[PBE] Fe3Ni20B6 (Fm-3m), Zn substituting for Ni (3-fold site), 1 in 20: cell length a = 10.51 Å, average nearest-neighbor distance at the 3-coordinate dopant site = 2.251 Å, relative variation of the volume per atom = 1.147 %
[PBEsol] Mg3ZnO4 (C2/m): cell length a = 9.904 Å, lattice parameter b = 2.991 Å, lattice parameter c = 5.174 Å, mass density = 4.452 g cm⁻³, ⟨dNN⟩ = 2.104 Å, conventional-cell β = 100.1 °